First-principles data

crystal  space group  case  functional  result
tetragonal silver indium telluride  I-42d  under biaxial strain of -2.4% in the (100) plane  MACE-MPA-0 (machine-learned potential)  lowest ω_opt(Γ) (< 0 if imaginary) 27.05 cm-1
tetragonal GaNi₂Hf₂Sb  I-42d  -  GGA-PBEsol  calculated band gap Eg 0.48 eV